First-principles data

When Ta3WC4 (space group C2/c) (+1.6% uniaxial strain parallel to [100]) is calculated with DFT-LDA, the mean density of states in a window of roughly ±0.4 eV centred on EF is 0.331 states/eV per atom, the elastic strain energy is 4.329 meV atom⁻¹ and the uniaxial stress (+ tensile, − compressive) is 8.062 GPa. When ordered Zr0.5Ti0.5O2 (space group Cm) (+0.8% uniaxial strain parallel to [010]) is calculated with DFT-LDA (remark: doubtful), the average electron effective mass is 3.71 m_e.